* ordered Mo0.25W0.75S1.5Se0.5 (Cm), -1.6% uniaxial strain along [001]: r2SCAN harmonic mean of the directional hole effective masses 0.704 m_e